DFT results

| crystal | space group | method | remark | result |
|---|---|---|---|---|
| tetragonal Fr2CsScF6 | I4/m | DFT (r2SCAN) | doubtful | orientationally averaged effective hole mass (harmonic average) 4.346 mₑ |
| rhombohedral CdAl4As4Se | R3m | DFT (PBEsol) | - | orientationally averaged effective hole mass (harmonic average) 0.255 mₑ; Hill shear modulus 33.24 GPa; Young's modulus (Voigt–Reuss–Hill average) 85.72 GPa; C11 117.9 GPa; C12 43.96 GPa |
| rhombohedral CaPdAs2O6 | R3 | DFT (r2SCAN) | - | orientationally averaged effective hole mass (harmonic average) 6.145 mₑ; Hill shear modulus 26.60 GPa; Young's modulus (Voigt–Reuss–Hill average) 71.28 GPa; C11 127.4 GPa; C12 61.18 GPa |
| monoclinic ordered CdSiP0.5Sb1.5 | C2 | DFT (r2SCAN) | - | orientationally averaged effective hole mass (harmonic average) 0.130 mₑ; ω_max(Γ) of the simulation cell 428.4 cm^-1 |
| Zn4VPN6 | Cm | TASK | - | orientationally averaged effective hole mass (harmonic average) 0.954 mₑ |
| tetragonal ordered ZnSn0.5Si0.5P2 | I-4 | DFT (PBEsol) | - | orientationally averaged effective hole mass (harmonic average) 0.223 mₑ; Hill shear modulus 46.40 GPa; Young's modulus (Voigt–Reuss–Hill average) 117.0 GPa; C11 124.2 GPa; C12 59.00 GPa; C13 61.48 GPa |
| monoclinic CdSnGeO5 | C2/c | r2SCAN+D3(BJ) | doubtful | orientationally averaged effective hole mass (harmonic average) 3.333 mₑ |
| tetragonal Li2SrTiO4 | I-42m | DFT (r2SCAN) | - | orientationally averaged effective hole mass (harmonic average) 2.770 mₑ |
| orthorhombic BaAu2SnS4 | I222 | rSCAN | - | orientationally averaged effective hole mass (harmonic average) 0.593 mₑ |
| LiAgSe | P63/mmc | DFT (r2SCAN) | - | orientationally averaged effective hole mass (harmonic average) 0.122 mₑ |
| AuCuAl2O4 | P-6m2 | DFT (PBEsol) | - | orientationally averaged effective hole mass (harmonic average) 0.428 mₑ; Hill shear modulus 78.72 GPa; Young's modulus (Voigt–Reuss–Hill average) 207.3 GPa; C11 311.2 GPa; C12 90.68 GPa |
| CuAl3P2Te2 | P-4m2 | DFT (PBEsol) | doubtful | orientationally averaged effective hole mass (harmonic average) 0.350 mₑ |
| AlSiS3 | P-31m | DFT (PBEsol) | - | orientationally averaged effective hole mass (harmonic average) 0.489 mₑ; Hill shear modulus 44.46 GPa; Young's modulus (Voigt–Reuss–Hill average) 110.0 GPa; C11 164.6 GPa; C12 46.36 GPa; C13 33.51 GPa |
| tetragonal ordered In0.25Al0.75P0.5Sb0.5 | P-4m2 | LAK | - | orientationally averaged effective hole mass (harmonic average) 0.247 mₑ |
| orthorhombic Al5As3Se3 | Pmm2 | DFT (r2SCAN) | - | orientationally averaged effective hole mass (harmonic average) 0.982 mₑ |
| orthorhombic ordered GaP0.8As0.2 | Imm2 | DFT (r2SCAN) | - | orientationally averaged effective hole mass (harmonic average) 0.246 mₑ; Hill shear modulus 56.55 GPa; Young's modulus (Voigt–Reuss–Hill average) 138.8 GPa; Hill-averaged Poisson ratio 0.228; hardness (Vickers, empirical estimate) 8.538 GPa |